First-principles data

Compound, Symmetry, Theory, Remark, Alloy formation enthalpy from the Fm-3m parent compounds ZnO₂ and ZnSe₂ [meV atom⁻¹]
Zn₂Se₃O, Pn-3m, MACE-MPA-0 (machine-learned potential), doubtful: the cell and its end members may not have kept one structure, 113.2
Zn4Se5O3, P-43m, PBEsol, doubtful: the cell and its end members may not have kept one structure, 129.3